Calculated properties

Formula  System  Theory  Remark  Φn (P pointing away from the interface) [eV]  Electron Schottky barrier height with polarization pointing toward the interface [eV]  φBp at the interface where P points from the electrode into the film [eV]  Hole Schottky barrier height with polarization pointing toward the interface [eV]
wurtzite-type Al0.67Sc0.33N(0001) capacitor with N-terminated NbN(111) electrodes at zero bias  8 cation planes thick, ordered alloy with zigzag chains of the rarer cation, rock-salt NbN strained to fit the film, abrupt single-domain model  RPBE on r2SCAN+rVV10 geometries  the same calculation in HSE06 missed its lab check; the electrode is strained by up to 5.0%; an electrode reconstructed  1.49  1.37  1.50  1.62
short-circuited SrRuO3/BaTiO3/SrRuO3 (001) capacitor with a tetragonal P4mm film and RuO2-terminated electrodes  25 cation planes thick, ending in BaO, cubic perovskite SrRuO3 strained to fit the film, abrupt single-domain model  TASK on r2SCAN+rVV10 geometries  the same calculation in HSE06 missed its lab check; sensitive to spin; a band edge is near the Fermi level in r2SCAN+rVV10, so carriers may spill into the film  1.36  0.34  1.25  2.27
shorted KNbO3-based FeCAP (P4mm phase, (001) orientation) with Ag(001) electrodes  17 cation planes thick, ending in NbO2, fcc Ag strained to fit the film, abrupt single-domain model, polarity named as it started  PBEsol on r2SCAN+rVV10 geometries  the same calculation in HSE06 missed its lab check; the film lost most of its polarization as it relaxed; sensitive to the k-mesh; carriers spilled into the film in r2SCAN+rVV10, so barriers and fields reflect a pinned band edge, not the interface; rough, as the potential in the film isn't linear  -0.50  -0.46  2.01  1.97
tetragonal P4mm PbTiO3(001) slab between two Rh-terminated RhAl(001) contacts held at the same potential  17 cation planes thick, ending in TiO2, CsCl-type RhAl strained to fit the film, abrupt single-domain model  PBEsol on r2SCAN+rVV10 geometries  the same calculation in HSE06 missed its lab check; the electrode is strained by up to 7.8%; carriers spilled into the film in r2SCAN+rVV10, so barriers and fields reflect a pinned band edge, not the interface  0.65  -0.31  1.01  1.96